First-principles data

Calculations on triclinic Cs₂Li₂GeO₄ in P-1, No. 2 with r²SCAN yield an energy of formation of -1.98 eV/atom. With r²SCAN, we obtain for ZnAl2O4 spinel in Fd-3m a theoretical least direct gap of 4.77 eV. Calculations on orthorhombic Ra-Al compound RaAl₃ in Cmcm, No. 63 with r²SCAN yield a density of 4.60 g/cm³, an energy above competing phases of 42 meV/atom, a cohesive energy of 3.21 eV/atom and a states at Fermi level of 0.36 per eV per atom. Calculations on monoclinic BaSrSi₂O₆ in P2₁, No. 4 with r²SCAN yield a net moment of 0.00 μB/atom. Calculations on cubic lithium thallium indium chloride (LiTl₂InCl₆) in Fm-3m, No. 225 with r2SCAN+rVV10 yield a density-of-states mass of the electrons of 0.55 mₑ, an electron mass in the lightest direction of 0.56 mₑ, an electron mass in the heaviest direction of 0.56 mₑ, an electrons' distance to the next band at their edge of 3.42 eV, a density-of-states mass of the holes of 8.13 mₑ and a hole mass in the lightest direction of 1.73 mₑ. Calculations on orthorhombic radium gold arsenide (RaAuAs) in Cmcm, No. 63 with HSE06 yield a theoretical least direct gap of 0.39 eV. Calculations on SnS:Tl ([Tl] = 10^18.21 cm⁻³, growth temperature 550 °C, anion share 1) with r2SCAN (remark: in holes, at the solubility limit) yield a log10 of the doping limit per cm³ of 20.45. With HSE06, we obtain for monoclinic ZnMoO₄ a theoretical least direct gap of 3.55 eV. In experiments on it, the band gap is 3.22 eV (wolframite). With PBE-D3, we obtain for GeMe2(NMe2)2, 150 °C a saddle energy on oxide of -0.19 eV, a reaction energy on oxide of -0.56 eV and a log10 of the selectivity for oxide of 10.7. With PBEsol, we obtain for 10 µm of 3C-Ga3InN4, doped to 1e16 cm⁻³ an energy above the binaries of 49.4 meV per atom. Calculations on orthorhombic barium cadmium arsenide (Ba₂CdAs₂) in Cmc2₁, No. 36 with r²SCAN yield an energy of formation of -1.16 eV/atom. With r2SCAN+D4, we obtain for gamma-CuI a density of 5.88 g/cm³ and an energy above competing phases of 25 meV/atom. As measured, it has a density of 5.63 g/cm³ (marshite). Calculations on Si: silicon with 1 As and 1 B added, and 3 Si removed, structure 8d7556 with r²SCAN yield an energy from the start of -0.43 eV. Calculations on ScOCl in Pmmn with DD-r2SCANH yield an excess of the least direct gap over the band gap by DD-r2SCANH of 0.00 eV. Calculations on Sm₂Hf₂O₇ pyrochlore with r²SCAN yield a bulk modulus of 184 GPa. Calculations on the Hᵢ defect in orthorhombic Ba-Sr-Al compound BaSrAl₆ in Pmm2, No. 25 with r²SCAN yield a binding energy of one added H atom of 0.52 eV, a volume that one added H atom takes up of -0.9 Å³ and a change of the cell's net moment with one H atom added of 0.00 μB.